First-principles data

Q: What does r²SCAN ΔSCF on r²SCAN+rVV10 geometries give for a surface Ga atom (bonded to 3 O, and to N of the adsorbate; 1.0 Å below the adsorbate-free surface's top heavy atom) beside reacted Zr(NMe2)4 (turned into C8H25N4Zr (with H from the slab, on Ga and O)) on am-InGaZnO4 with a surface OH concentration of 6.9 per nm² (at a coverage of 0.86/nm²) (remark: its lab check passed, but had no case like this; one small patch, and a learned potential made the glass; the surface is metastable, as it has a lower form; other products may be lower)?
A: The ΔBE(Ga 2p3/2) vs. the substrate peak is 0.20 eV, the ΔBE_initial(Ga 2p3/2) vs. substrate peak is 0.04 eV and the ΔBE_final(Ga 2p3/2) vs. substrate peak is 0.16 eV.